optB88-vdW on rev-vdW-DF2 geometries predicts that an ordered monolayer of the sulfonic acid C4H10O3S (R-SO3H → RSO3* + ½ H2, R = butyl) on adsorbate-free Ni(111) surface (4.81 molecules per nm², 1 per cell) (remark: not checked against measurements) has a reaction energy per molecule relative to the uncoated surface and gas-phase molecules (negative = favorable) of -1.64 eV.